rutile germanium dioxide [P42/mnm], (Al_Ge + Si_Ge) complex, charge -1, C2v symmetry, atom: the defect's Si, with 6 O as neighbours
functional: RPBE at r2SCAN's lattice
Einstein frequency along the stiffest axis (all other atoms fixed): 569 cm^-1

4H-silicon carbide, Si on the C site paired with vanadium replacing Si, 4H polytype, charge -1, C3v symmetry, atom: the defect's Si, with 3 Si and 1 V as neighbours
functional: PBEsol at r2SCAN's lattice
Einstein frequency along the stiffest axis (all other atoms fixed): 466 cm^-1

cubic C (carbon) [Fd-3m], (Ge_C + O_C) complex, charge -2, Cs symmetry, atom: the defect's O, with 1 C and 1 Ge as neighbours
functional: r2SCAN meta-GGA
Einstein frequency along the stiffest axis (all other atoms fixed): 1335 cm^-1
Einstein-oscillator wavenumber ν̃_E for one atom vibrating along its second-stiffest axis in an otherwise rigid lattice: 697 cm^-1
ν̃_E (softest axis, all other atoms fixed): 324 cm^-1

rhombohedral perovskite lanthanum aluminate, (Ca_La + Si_Al) complex, charge 0, C1 symmetry, atom: the defect's Si, with 6 O as neighbours
functional: RPBE at r2SCAN's lattice
Einstein frequency along the stiffest axis (all other atoms fixed): 482 cm^-1

theta-alumina, (Ga_Al + H_i) complex, charge +1, C1 symmetry, atom: the defect's H, with 2 O as neighbours
functional: r2SCAN meta-GGA
Einstein frequency along the stiffest axis (all other atoms fixed): 1677 cm^-1
Einstein-oscillator wavenumber ν̃_E for one atom vibrating along its second-stiffest axis in an otherwise rigid lattice: 1407 cm^-1
ν̃_E (softest axis, all other atoms fixed): 1397 cm^-1

m-zirconia, (F_O + Si_Zr) complex, charge +1, at a 3-fold site of O, C1 symmetry, atom: the defect's Si, with 5 O as neighbours
functional: r2SCAN meta-GGA
Einstein frequency along the stiffest axis (all other atoms fixed): 535 cm^-1
Einstein-oscillator wavenumber ν̃_E for one atom vibrating along its second-stiffest axis in an otherwise rigid lattice: 485 cm^-1
ν̃_E (softest axis, all other atoms fixed): 473 cm^-1

zinc-blende GaAs [F-43m], Be on Ga's site next to interstitial Li, charge 0, C3v symmetry, atom: the defect's Be, with 4 As and 1 Li as neighbours
functional: r2SCAN meta-GGA
remark: may depend on the cell's size and k-points
Einstein frequency along the stiffest axis (all other atoms fixed): 546 cm^-1
Einstein-oscillator wavenumber ν̃_E for one atom vibrating along its second-stiffest axis in an otherwise rigid lattice: 394 cm^-1
ν̃_E (softest axis, all other atoms fixed): 394 cm^-1

zinc-blende gallium phosphide, (Si_Ga + Si_Ga) complex, charge 0, Cs symmetry, atom: the defect's Si with the shorter distance to its nearest P, with 3 P and 1 Si as neighbours
functional: r2SCAN meta-GGA
remark: the structure may be metastable in r2SCAN
Einstein frequency along the stiffest axis (all other atoms fixed): 402 cm^-1
Einstein-oscillator wavenumber ν̃_E for one atom vibrating along its second-stiffest axis in an otherwise rigid lattice: 388 cm^-1
ν̃_E (softest axis, all other atoms fixed): 200 cm^-1

h-boron nitride, (N_B + H_i) complex, at the measured lattice, charge 0, Cs symmetry, atom: the defect's H, with 1 N as neighbours
functional: r2SCAN meta-GGA
Einstein frequency along the stiffest axis (all other atoms fixed): 3492 cm^-1
Einstein-oscillator wavenumber ν̃_E for one atom vibrating along its second-stiffest axis in an otherwise rigid lattice: 1204 cm^-1
ν̃_E (softest axis, all other atoms fixed): 873 cm^-1

hexagonal lanthanum oxide, (F_O + N_O) complex, charge 0, at a 6-fold site of O and a 4-fold site of O, Cs symmetry, atom: the defect's F, with 6 La, 5 O and 1 N as neighbours
functional: r2SCAN meta-GGA
Einstein frequency along the stiffest axis (all other atoms fixed): 225 cm^-1
Einstein-oscillator wavenumber ν̃_E for one atom vibrating along its second-stiffest axis in an otherwise rigid lattice: 198 cm^-1
ν̃_E (softest axis, all other atoms fixed): 190 cm^-1